Calculated properties

With r²SCAN+rVV10, we obtain for C18H10Cd2N4O12 (C2/m) an electron effective mass parallel to the layers of 27 mₑ, an electron DOS effective mass of 12 mₑ, an effective DOS N_c (T = 300 K) of 1e+21 cm^-3, an energy difference between the first and second conduction bands of 0.01 eV, a m_h of 14 mₑ and an in-plane hole effective mass m*_h,∥ of 11 mₑ.
Calculations on Sr(H2S)(SH)2 (Pmc21) with r²SCAN+rVV10 yield an electron effective mass parallel to the layers of 1.4 mₑ, an electron DOS effective mass of 1.0 mₑ, an effective DOS N_c (T = 300 K) of 2.5e+19 cm^-3, an energy difference between the first and second conduction bands of 0.47 eV, a m_h of 5.3 mₑ and an in-plane hole effective mass m*_h,∥ of 4.2 mₑ.
Calculations on RbTlZrS3 (P21/m) with r²SCAN+rVV10 yield an electron effective mass parallel to the layers of 0.98 mₑ, an electron DOS effective mass of 3.6 mₑ, an effective DOS N_c (T = 300 K) of 1.7e+20 cm^-3, an energy difference between the first and second conduction bands of 0.22 eV, a m_h of 0.74 mₑ and an in-plane hole effective mass m*_h,∥ of 1.4 mₑ.
With r²SCAN+U+rVV10, we obtain for plutonium vanadium chloride (Pu2VCl8) (C2/m) an electron effective mass parallel to the layers of 18 mₑ, an electron DOS effective mass of 16 mₑ, an effective DOS N_c (T = 300 K) of 1.7e+21 cm^-3, an E(next same-spin CB) − E(lowest CB) of 0.00 eV, an energy offset to the CBM of the other spin channel of 1.70 eV and a m_h of 8.3 mₑ.
With r²SCAN+rVV10, we obtain for CrAsS4 (C2/m) an electron effective mass parallel to the layers of 1.0 mₑ, an electron DOS effective mass of 2.1 mₑ, an effective DOS N_c (T = 300 K) of 7.5e+19 cm^-3, an E(next same-spin CB) − E(lowest CB) of 0.18 eV, a m_h of 1.4 mₑ and an in-plane hole effective mass m*_h,∥ of 1.1 mₑ.
Calculations on nickel manganese chloride (NiMnCl4) (P2/m) with r²SCAN+U+rVV10 yield an electron effective mass parallel to the layers of 3.6 mₑ, an electron DOS effective mass of 12 mₑ, an effective DOS N_c (T = 300 K) of 1e+21 cm^-3, an E(next same-spin CB) − E(lowest CB) of 0.03 eV, a m_h of 3.4 mₑ and an in-plane hole effective mass m*_h,∥ of 2.3 mₑ.
Calculations on C16H22N2O20P4Zn3 (P-1) with r²SCAN+rVV10 yield an electron effective mass parallel to the layers of 30 mₑ, an electron DOS effective mass of 10 mₑ, an effective DOS N_c (T = 300 K) of 8.3e+20 cm^-3, an energy difference between the first and second conduction bands of 0.02 eV, a m_h of 16 mₑ and an in-plane hole effective mass m*_h,∥ of 18 mₑ.
Calculations on HgGe2Br4 (Cm) with r²SCAN+rVV10 yield an electron effective mass parallel to the layers of 0.50 mₑ, an electron DOS effective mass of 0.73 mₑ, an effective DOS N_c (T = 300 K) of 1.6e+19 cm^-3, an energy difference between the first and second conduction bands of 0.13 eV, a m_h of 1.9 mₑ and an in-plane hole effective mass m*_h,∥ of 1.6 mₑ.